Calculated properties

ordered MoSe₀.₅Te₁.₅, neutral V_Te defect (site 2 of 3) in a sheet, 36-atom supercell by DFT (PBEsol) → thickness d from the bottommost to the topmost atom 3.928 angstrom, mean outward relaxation of the nearest neighbours around the defect 0.066 angstrom, max. displacement of host atoms 0.152 angstrom
ZnBr₂, neutral V_Br defect in a sheet, 36-atom supercell by r2SCAN meta-GGA → thickness d from the bottommost to the topmost atom 3.281 angstrom, mean outward relaxation of the nearest neighbours around the defect 1.213 angstrom, max. displacement of host atoms 1.213 angstrom
PdZrWSe₆, neutral W_Se defect (site 3 of 6) in a sheet, 27-atom supercell by r2SCAN meta-GGA → thickness d from the bottommost to the topmost atom 4.147 angstrom, max. displacement of host atoms 0.685 angstrom
TaSe₂, neutral Se_Ta defect in a sheet, 36-atom supercell by r2SCAN meta-GGA → thickness d from the bottommost to the topmost atom 3.598 angstrom, mean outward relaxation of the nearest neighbours around the defect 0.187 angstrom, max. displacement of host atoms 0.243 angstrom
ZrSe₂I₂, Hf_Zr defect in a sheet, x_Hf = 25% by HSE06 hybrid DFT → thickness d from the bottommost to the topmost atom 4.268 angstrom, average bond length at the dopant site (8 nearest neighbors) 2.861 angstrom, ΔA_atom/A_atom -0.204 %
SiP, neutral Si vacancy in a sheet, 64-atom cell by r2SCAN meta-GGA → thickness d from the bottommost to the topmost atom 4.375 angstrom, mean outward relaxation of the nearest neighbours around the defect -0.610 angstrom, max. displacement of host atoms 1.135 angstrom
GeTe, neutral Ge_Te defect in a sheet, 36-atom supercell by r2SCAN meta-GGA → thickness d from the bottommost to the topmost atom 4.876 angstrom, mean outward relaxation of the nearest neighbours around the defect -0.231 angstrom, max. displacement of host atoms 0.233 angstrom
Mo2SSe2Te, Sb substituting for Te in a sheet, 12.5% Sb by HSE06 hybrid DFT → thickness d from the bottommost to the topmost atom 3.715 angstrom, average bond length at the dopant site (3 nearest neighbors) 2.784 angstrom, ΔA_atom/A_atom -0.403 %